Calculated properties

r2SCAN+rVV10 predicts that L12-ordered CuAu3(100) on cubic BaSnO3(100) has a d_min (film–substrate) of 2.11 Å and an interface dipole of 0.70 eV. r²SCAN gives Sr3Hf in contact with ZrO2 (remark: a learned potential made the glass; this method failed a lab check: effective work function on HfO₂) an EWF of 3.551 eV. r2SCAN+rVV10 predicts that the Ir(111)–corundum-structured In2O3(01−12) interface (remark: this method failed a lab check: a work of adhesion's change between two substrates) has a reversible work per unit area to separate the interface into two free surfaces of 2.09 J m-2, a Wad (capped at 2γ_metal) of 2.09 J m-2 and a Young contact angle θY of 106 deg. HSE06 + spin-orbit coupling gives an Al0.125In0.875P/InP heterostructure, coherently strained to (110)-oriented InP a conduction-band edge of InP above that of Al0.125In0.875P of -0.128 eV, a valence-band edge of Al0.125In0.875P above that of InP of -0.025 eV, a computed energy gap of Al0.125In0.875P of 1.537 eV and a computed energy gap of InP of 1.384 eV. r2SCAN+rVV10 gives marcasite-type OsSb2(101) on cubic BeS(100) a work per unit area to separate the interface into two free surfaces of 0.95 J m-2, a d_min (film–substrate) of 2.20 Å and an interface dipole of 0.16 eV. r2SCAN with hybrid band edges predicts that a Hf0.3Ge0.7O2/GaN stack (remark: a learned potential made the glass; this method failed a lab check: barrier for electrons) has an electron injection barrier of 1.498 eV. r2SCAN with HSE06 band edges gives Si(111) covered by HfMo2 (remark: this method failed its lab check) an electron barrier height of 0.34 eV and a hole barrier height of 0.78 eV. r2SCAN+rVV10 with HSE06 band edges gives cubic HfRu(111) on a hexagonal Al5C3N(0001) substrate (remark: this method failed a lab check: a barrier's change between two metals on one substrate) an electron barrier height of 0.46 eV and a hole barrier height of 1.84 eV. HSE predicts that NiSi0.5Ge0.5(10-1) contact on Si0.5Ge0.5(111) with Sn at the Ge or Si site of the interface (1.88×10¹⁴ cm⁻²) (remark: an idealized interface; the same calculation in r2SCAN failed its lab check) has an E_rel (Si site, Si0.5Ge0.5 interior, main interface site = 0) of 0.51 eV, a relative energy (substituting for Ge in atomic layer 3 of Si0.5Ge0.5, vs. main interface site) of 0.39 eV, a relative energy when substituting for Si in the first NiSi0.5Ge0.5 atomic layer (main interface site = 0) of 0.00 eV and an E_rel (Ge site, NiSi0.5Ge0.5 interior, main interface site = 0) of 0.47 eV. r2SCAN+rVV10 with HSE06 band edges predicts that the tetragonal BPO4(100)/tetragonal Si3Ge(112) [diamond structure (110)] heterointerface has a valence-band edge of BPO4 above that of Si3Ge of -5.82 eV and a conduction-band edge of BPO4 above that of Si3Ge of 2.99 eV. r2SCAN+rVV10 with HSE06 band edges predicts that 1L-PtSe2/1L-TiNBr (remark: this method failed a lab check: barrier for holes) has a valence-band edge of TiNBr above that of PtSe2 of -1.098 eV. r2SCAN with HSE06 band edges predicts that largely disordered Ca in contact with ZrO2, with 2 O/nm² at the interface (remark: a learned potential made the glass; doubtful) has a hole barrier height of 4.40 eV. r²SCAN predicts that ZnO(10-10) covered by ZrNi2Si2 has a specific interfacial energy of 0.03 J m-2. r2SCAN+rVV10 predicts that Au(111) on LaScO3(100) (orthorhombic perovskite structure) (remark: this method failed a lab check: a work of adhesion's change between two substrates) has a reversible work per unit area to separate the interface into two free surfaces of 0.93 J m-2, a Wad (capped at 2γ_metal) of 0.93 J m-2 and a Young contact angle θY of 104 deg. a dielectric-dependent hybrid + spin-orbit coupling predicts that a β-In0.5Al1.5O3/β-Al1.5In0.25Ga0.25O3 heterostructure, coherently strained to (010)-oriented β-Ga2O3 (remark: this method failed a lab check: barrier for holes) has a valence-band edge of β-In0.5Al1.5O3 above that of β-Al1.5In0.25Ga0.25O3 of -0.057 eV. r2SCAN+rVV10 with HSE06 band edges predicts that the Zn(0001)–La2SiO5(100) interface has an electron barrier height of 2.63 eV. r2SCAN+rVV10 predicts that P-4m2 AlInAs2(100) [zincblende (110)] on F-43m AlSb(100) has a d_min (film–substrate) of 2.40 Å and an interface dipole of -0.75 eV. r2SCAN+rVV10 with HSE06 band edges gives Nb(110) on ZrO2(001) (tetragonal zirconia structure) an electron barrier height of 1.14 eV. r2SCAN+rVV10 predicts that SiO2(001) (P4_12_12) on zircon-type ThSiO4(110) has a work per unit area to separate the interface into two free surfaces of 2.15 J m-2, a d_min (film–substrate) of 1.65 Å and an interface dipole of 3.37 eV. r2SCAN+rVV10 with HSE06 band edges gives the SiO2(110) (I-42d)/tetragonal Sr2TiO4(110) heterointerface a valence-band edge of SiO2 above that of Sr2TiO4 of -2.18 eV and a conduction-band edge of SiO2 above that of Sr2TiO4 of 2.11 eV. r2SCAN+rVV10 gives D03 LaMg3(110) on hexagonal Ru7B3(11-20) a work per unit area to separate the interface into two free surfaces of 3.72 J m-2, a d_min (film–substrate) of 2.37 Å and a work function difference (LaMg3 minus Ru7B3) of -1.21 eV. r²SCAN gives AlGaN2(10-10) covered by NbRh3 a specific interfacial energy of 2.10 J m-2. r2SCAN+rVV10 gives Cr(110) on WB(112) (α-MoB structure) (remark: this method failed its lab check) a reversible work per unit area to separate the interface into two free surfaces of 4.38 J m-2, a Wad (capped at 2γ_metal) of 4.38 J m-2 and a Young contact angle θY of 67 deg. r2SCAN+rVV10 gives the Ir(001)–LiTaO3(10−10) interface (remark: this method failed a lab check: a work of adhesion's change between two substrates) a reversible work per unit area to separate the interface into two free surfaces of 1.48 J m-2, a Wad (capped at 2γ_metal) of 1.48 J m-2 and a Young contact angle θY of 126 deg.